{"formula": "anatase polymorph of TiO2 with 1 O-site vacancy and substitution of 1 Ti by Ba per 12 formula units", "case": "fully optimized lattice, most stable atomic arrangement found", "xc": "HSE06 on r2SCAN+rVV10 geometries", "remark": "the same calculation in r2SCAN+rVV10 missed its lab check; the rutile cell is probably only metastable; the rutile cell is partly reconstructed; the rutile cell can't hold a distortion that may lower it; the anatase cell is partly reconstructed; these methods wrongly put other TiO2 phases below rutile", "energy with the rutile phase taken as zero [meV per formula unit]": -199.7}
{"formula": "gas-phase ion-pair dissociation e⁻ + ReO2F → ReO2⁺ + F⁻ + e⁻", "xc": "ωB97M-V//ωB97X-D3(BJ)", "remark": "not checked against measurements; a ground state's spin is unsure", "reaction threshold energy from thermochemistry at 0 K [eV]": 12.07}
{"formula": "N(CH3)2 ligand loss from adsorbed Al(N(CH3)2)(acac) giving surface-bound Al(acac) and N(CH3)2 species on CoAl(110) (Al/Co-terminated)", "case": "acac: acetylacetonate", "xc": "RPBE//rev-vdW-DF2", "remark": "this method puts whole depositions too far uphill", "surface reaction energy ΔE, each adsorbate in its own cell [eV]": 0.37}
{"formula": "gas-phase dissociative ionization e⁻ + InMe(SiH3) → In(SiH3)⁺ + CH3 + 2 e⁻", "xc": "CCSD(T)//ωB97X-D3(BJ)", "remark": "not checked against measurements", "reaction threshold energy from thermochemistry at 0 K [eV]": 8.38}
{"formula": "free pair of neutral helium and rhenium atoms", "case": "lowest state found, E(AB) − E(A) − E(B)", "xc": "scalar-relativistic r2SCAN", "remark": "not checked against measurements; lacks spin-orbit coupling, which matters here", "interatomic potential at 3.25 Å [eV]": 0.054}
{"formula": "bare Ru(0001)", "case": "ordered monolayer of the thiol C11H24S (R-SH → RS* + ½ H2, R = undecyl)", "xc": "optB88-vdW on rev-vdW-DF2 geometries", "remark": "this kind of calculation missed its lab check", "packing density with the lowest energy per molecule among 3.97, 4.54 and 5.29 [molecules/nm²]": 3.97}
{"formula": "reaction SnCl(NH2)2⁺(g) → Sn(NH2)2⁺(g) + Cl(g)", "xc": "ωB97M-V//ωB97X-D3(BJ)", "remark": "not checked against measurements", "dissociation energy (T = 0 K) [eV]": 3.29}
{"formula": "perovskite SrHfO3 with 6 Ca for Sr in 8 formula units", "case": "one quasi-random cell, stress-free, space group P21/m, pseudocubic axes a ≤ b ≤ c", "xc": "PBEsol", "remark": "not checked against measurements", "lattice constant a [Å]": 3.995, "unit-cell dimension b [Å]": 4.000, "lattice parameter c [Å]": 4.008, "formula-unit volume [Å^3]": 64.02, "average bond angle at the anions bridging octahedra [degrees]": 148.2, "maximum angular distortion of the unit cell from 90° [degrees]": 1.5}
{"formula": "TaBr4 adsorbed on the (110) facet of Al3Ta with Al as the terminating layer", "xc": "rev-vdW-DF2", "d_min(Ta_ads-Ta_surf) [Å]": 2.70, "d_min(Ta–Al), adsorbate Ta to surface Al [Å]": 2.99, "d_min(Br–Al), adsorbate Br to surface Al [Å]": 2.56, "longest Ta–Br bond in the adsorbed species [Å]": 2.66}
{"formula": "Ca-V co-doped wurtzite AlN with 33.3% Ca and 16.7% V on the cation sites", "case": "unstressed, disorder represented by a single Al24Ca16V8N48 quasirandom cell", "xc": "r2SCAN+rVV10", "static dielectric constant perpendicular to c at fixed strain": 13.70, "ε_zz (static, z ∥ c) at constant strain": 13.98}
{"formula": "clean α-Al2O3(0001)", "case": "reaction Al(dmae)2* + Hdmae(g) → Al(dmae)3* + H* (on O) (dmae = 2-dimethylaminoethoxide) at a top Al atom (originally bonded to 3 O), 1.37 nm² supercell", "xc": "ωB97M-V//r2SCAN+rVV10", "remark": "not checked against measurements; a state may be metastable; crowded by its periodic images", "reaction energy of the ligand uptake step [eV]": -1.76}
{"formula": "F⁻ production by DEA to gas-phase SnF(NH2) with Sn(NH2) as the neutral fragment", "xc": "B2GP-PLYP-D3(BJ)//ωB97X-D3(BJ)", "remark": "not checked against measurements", "reaction threshold energy from thermochemistry at 0 K [eV]": 1.86}